DFT results

clean Ru(0001), (cyclopentadienyl)tris(dimethylamido)hafnium adsorbed on a full inhibitor layer of C6H6 (bound by C6H6 → C6H6*; 2.5 per nm²), 1.57 nm² cell by rev-vdW-DF2//r2SCAN+rVV10 (remark: not checked against measurements) => ΔE_ads for the molecularly adsorbed state (negative = stable) -0.70 eV
amorphous SiO2 with 4.1 OH per nm², isopropoxodimethylaluminium adsorbed on a full inhibitor layer of bis(dimethylamino)dimethylsilane (bound by SiMe2(NMe2)2 + H* → SiC4H12N* + C2H7N; 2.1 per nm²), 1.45 nm² cell by r2SCAN+rVV10 (remark: not checked against measurements; one patch of a glass that a learned potential made; the slab has a lower form) => ΔE_ads for the molecularly adsorbed state (negative = stable) -1.44 eV
clean W(110), tetrakis(dimethylamido)hafnium adsorbed on a full inhibitor layer of diethyl sulfide (bound by Et2S → C2H5S* + C2H5*; 2.7 per nm²), 1.48 nm² cell by rev-vdW-DF2//r2SCAN+rVV10 (remark: not checked against measurements) => ΔE_ads for the molecularly adsorbed state (negative = stable) -0.63 eV
a-Si3N4 surface bearing 4.3 NH2 groups and 4.3 NH groups per nm², Mo(CO)6 adsorbed, 1.16 nm² cell by r2SCAN+rVV10 (remark: not checked against measurements; one patch of a glass that a learned potential made; the slab has a lower form) => ΔE_ads for the molecularly adsorbed state (negative = stable) -0.55 eV
pristine (100) surface of TiN, bis(cyclopentadienyl)dihydridomolybdenum adsorbed on a full inhibitor layer of aniline (bound by aniline → C6H6N* + ½ H2; 4.5 per nm²), 1.78 nm² cell by rev-vdW-DF2//r2SCAN+rVV10 (remark: not checked against measurements; its electronic state is in doubt) => ΔE_ads for the molecularly adsorbed state (negative = stable) -0.47 eV
non-crystalline Al2O3 with 7.2 OH groups per square nanometre and Ru(CO)3(tmm·H) grafted onto O by reaction of Ru(tmm)(CO)3 with a surface O-H group, H2 adsorbed, 1.11 nm² cell by r2SCAN+rVV10 (remark: not checked against measurements; one patch of a glass that a learned potential made; the precursor's own reaction is doubtful; the slab has a lower form) => ΔE_ads for the molecularly adsorbed state (negative = stable) -0.12 eV
hydroxylated monoclinic HfO2(-111) slab with a terminal OH density of 2.3 nm⁻² and a bridging OH density of 2.3 nm⁻², aniline adsorbed, 1.31 nm² cell by ωB97M-V//r2SCAN+rVV10 (remark: not checked against measurements) => ΔE_ads for the molecularly adsorbed state (negative = stable) -1.82 eV